Computed values

formula; system; functional; remark; weight of Mn-centered 4s orbitals in the relaxed anion's excess-electron orbital [%]; weight of O-centered 2p orbitals in the relaxed anion's excess-electron orbital [%]; fraction of the excess-electron orbital not spanned by the occupied free-atom shells at the anion equilibrium geometry [%]; RMS radius of the excess-electron orbital in the relaxed anion [Å]
gaseous Mn(O2CH)2; name: bis(formato)manganese; ωB97M-V//ωB97X-D3(BJ); a ground state's spin is unsure; 60; 9; 27; 2.1